Computed values

With DFT-r2SCAN, we obtain for V2U2CuKO12 in Pc, No. 7 a B_0 of 38 GPa.
Calculations on PbBi2O4 in Pcc2 with optB86b-vdW yield a theoretical density of 8.99 g/cm3 and a ΔE vs. competing phases of 30 meV atom⁻¹.